DFT results

With DFT-r2SCAN, we obtain for a neutral As-on-Sb antisite (AsSb) (next to 4 In) in ordered In₀.₅Al₀.₅As₀.₂₅Sb₀.₇₅ (P4̄m2) (32 atoms per supercell) a mean radial shift ⟨Δr⟩ of the defect's first neighbours (negative if inward) of -0.129 Å and a max. displacement of host atoms of 0.130 Å.
Calculations on Cu₇Pd₃(100) surface (C2/m) (thickness t = 6.4 Å) with DFT-PBEsol (remark: doubtful) yield a work function Φ of 4.6 eV.
Calculations on AuRbCsCl(112̄0) surface (R3m) (thickness t = 9.6 Å) with GW (G0W0@PBE) (remark: doubtful) yield a calculated bandgap of 5.4 eV.
With PET-MAD-S 1.6 (machine-learned potential), we obtain for a neutral vacancy on the Pb sublattice (VPb) in ZrPbK₂Te₄ (P2/m) (relative to the pure elements, supercell of 32 atoms) a formation energy of 2.2 eV.
Calculations on CoFe₇ (P4/mmm) with rSCAN yield a D(E) averaged from about 0.4 eV below to about 0.4 eV above EF of 0.653 states/eV per atom, an electron spin polarization in an energy window around EF of -53.18 % and a maximum spin magnetic moment on a single atom of 2.722 Bohr magnetons.
With DFT-HSE06, we obtain for a neutral Al vacancy (5-fold site) in La2Pd4InAl3 (C222) (30-atom cell, from the pure elements) (remark: doubtful: it includes the strain energy of another functional's geometry) a formation energy of 1.9 eV.
Calculations on InHfMg₂ (P4/mmm) with HSE12s yield a D(E) averaged from about 0.4 eV below to about 0.4 eV above EF of 0.374 states/eV per atom.
With DFT-r2SCAN, we obtain for a neutral N-on-C antisite (NC) in Sc₄CNSe₂ (P2/m) (32 atoms per supercell) a D(E) averaged from about 0.4 eV below to about 0.4 eV above EF of 0.313 states/eV per atom.
Calculations on ordered LaIn₀.₅Ga₀.₅O₃ (P2₁/c) with DFT-PBEsol (remark: doubtful) yield an orientationally averaged effective hole mass (harmonic average) of 3.132 m₀.
With PET-OMat-S (machine-learned potential), we obtain for CuPd₂ (I4/mmm) an average volume per atom of 14 Å3/atom.
With revTPSS, we obtain for Mn incorporated on the Ir sublattice (MnIr) in B2 AlIr (on 1 of 16 sublattice sites) a D(E) averaged from about 0.4 eV below to about 0.4 eV above EF of 0.155 states/eV per atom.
Calculations on ZnMoNbTi(110) surface (P4mm) (thickness t = 9.2 Å) with DFT (LDA) (remark: doubtful: it includes the strain energy of another functional's geometry) yield an E_surf of 2.6 J/m².
Calculations on Sn incorporated on the Al sublattice (SnAl) (site 1 of 2) in AlIn₂As₃ (Pm) (on 1 of 4 sublattice sites) with LAK yield a calculated largest spacing between adjacent energy levels near the Fermi level of 0.694 eV and a calculated ε(lowest unoccupied) − ε(highest occupied) of 0.000 eV.
Calculations on Ge substituting for Sn in Pd6SnBi2 (Cm) (1 in 4) with MACE-MPA-0 (machine-learned potential) yield a ΔE_sub of 0.6 eV.
With DFT-r2SCAN, we obtain for the (110) surface of CaMgGa2 (Fm-3m) (12.2 Å film) an average nearest-neighbor distance ⟨dNN⟩ of 2.915 Å, an extent of the slab's atomic coordinates along the surface normal of 10.62 Å and a shortest interatomic distance of 2.836 Å.
With PBEsol+D3, we obtain for Zn incorporated on the Bi sublattice (ZnBi) in Bi₂S₃O₁₂ (C2/c) (on 1 of 4 sublattice sites) (remark: doubtful: it includes the strain energy of another functional's geometry) a ΔE_sub of 2.6 eV.
With Stillinger-Weber (force field), we obtain for CdZn2STeSe (I212121) a B0 of 80 GPa.
Calculations on ordered PtSe₁.₈Te₀.₂ (P1) with DFT (LDA) yield a D(E) averaged from about 0.4 eV below to about 0.4 eV above EF of 0.305 states/eV per atom.
With DFT-PBEsol, we obtain for a neutral Co-on-Cu antisite (CoCu) in CuCoRu₂ (P6̄m2) (36 atoms per supercell) a mean radial shift ⟨Δr⟩ of the defect's first neighbours (negative if inward) of -0.015 Å and a max. displacement of host atoms of 0.038 Å.
Calculations on Si substituting for Al in HfRhPtAl (I-4m2) (1 in 8) with AM05 (remark: doubtful: it includes the strain energy of another functional's geometry) yield a ΔE_sub of 0.7 eV.
Calculations on a neutral Sn-on-Hf antisite (SnHf) (6-fold site) in SnHf₃N₂ (P6₃/mmc) (36 atoms per supercell) with DFT-r2SCAN yield a D(E) averaged from about 0.4 eV below to about 0.4 eV above EF of 0.269 states/eV per atom.
Calculations on ZnTlLiSe₂ (C2/m) with DFT-r2SCAN yield an orientationally averaged effective hole mass (harmonic average) of 0.740 m₀.
Calculations on AlCu₂Pt(010) surface (C2/m) (thickness t = 4.2 Å) with DFT-HSE06 yield a calculated bandgap of 0.0 eV.
Calculations on CoFe₃Mn(100) surface (Imm2) (thickness t = 6.0 Å) with DFT-r2SCAN yield a D(E) averaged from about 0.2 eV below to about 0.2 eV above EF of 0.890 states/eV per atom, an electron spin polarization in an energy window around EF of -63.44 % and a maximum spin magnetic moment on a single atom of 3.783 Bohr magnetons.